Calculated properties

the gas-phase ion-pair formation e⁻ + SiH(CF3) → SiH⁺ + CF3⁻ + e⁻ / PBE0-D3(BJ)//ωB97X-D3(BJ) (remark: not checked against measurements) / thermochemical threshold energy at 0 K 9.43 eV
H3PO4-mediated Si–N bond breaking with H3O⁺ participation in the Si(NH2)3-NHSiH3 cluster model of SiN_x in aqueous media, associative route in 1 M pre-associated etchant with 3 extra explicit solvent waters / ωB97M-V/SMD//B3LYP-D4 (remark: this method missed its lab check) / electronic energy of the reactant complex relative to the separated reactants -107.7 kJ/mol / electronic energy of the first transition state relative to the separated reactants (Si-O forms) -104.6 kJ/mol / electronic energy of the first intermediate relative to the separated reactants (adduct) -187.6 kJ/mol / electronic energy of the second transition state relative to the separated reactants (H transfer) -163.2 kJ/mol / electronic energy of the second intermediate relative to the separated reactants (adduct) -191.8 kJ/mol / electronic energy of the third transition state relative to the separated reactants (Si-O forms) -171.9 kJ/mol
SiMe2(NMe2)2 adsorbed on β-Si3N4(0001) with 6.0 F and 6.0 NH per nm², coverage 0.67 per nm², intact / RPBE-D3//r2SCAN+rVV10 (remark: not checked against measurements) / adsorption energy (negative if bound) -0.48 eV
gas-phase dissociative electron attachment e⁻ + PhNMe2 → Ph + NMe2⁻, parent molecule: N,N-dimethylaniline / r2SCAN-D4//ωB97X-D3(BJ) (remark: not checked against measurements) / thermochemical threshold energy at 0 K 3.25 eV